First-principles data

| compound | symmetry | system | functional | remark | result | experiment |
|---|---|---|---|---|---|---|
| BiLa₂FeO₆ | R3̄, rhombohedral | - | PBEsol | - | largest local spin magnetic moment μ_spin 3.859 μ_B | - |
| BiSbO₄ | P2₁/c, monoclinic | -3% biaxial strain in the (001) plane | PBEsol | - | strain-induced change in total energy 8.960 meV per atom; avg. in-plane stress (+ = tension) -1.620 GPa | - |
| SiO2 | C2221 | -4.5% biaxial strain in the (100) plane, other dimensions held | PBEsol | - | calculated energy gap 5.62 eV | unstrained SiO2 (phase not stated): band gap = 9.0 eV (300 K) |
| TiZrAs₂ | P3m1, trigonal | P3m1 order with 32% unlike pairs | PBE | doubtful: it includes the strain energy of another functional's geometry | enthalpy of formation -1.03 eV atom⁻¹ | - |
| Se5S | P1 | -2% uniaxial strain along [001] | LDA | - | directionally averaged hole effective mass (harmonic mean) 0.181 m_0; strain-induced change in total energy 2.085 meV per atom; axial stress under uniaxial loading (tensile positive) -1.420 GPa | - |
| BeLiAs | P6₃/mmc, hexagonal | - | GW (G0W0@PBE) | - | calculated energy gap 1.93 eV | - |
| BaB2ZrO6 | R-3 | - | PW91 | - | electron effective mass m* 1.33 m_0 | - |
| AuLa₄LiO₈ | Cmmm, orthorhombic | +3% uniaxial strain along [001] | HSE06@PBE | - | calculated energy gap 3.38 eV | - |